DFT results

crystal  case  theory  remark  intrinsic coercive field from the maximum slope of the switching path, forward [MV/cm]  intrinsic coercive field from the maximum slope of the switching path, backward [MV/cm]
wurtzite AlN with Ca on 8.33% of the cation sites and Hf on 8.33% of the cation sites  (0001) film at -1% biaxial strain, one quasi-random Al40Ca4Hf4N48 cell, uniform polarization reversal through the layered hexagonal structure  DFT-PBEsol  the same calculation in r2SCAN+rVV10 missed its lab check; real films switch at far lower fields  32.4  31.0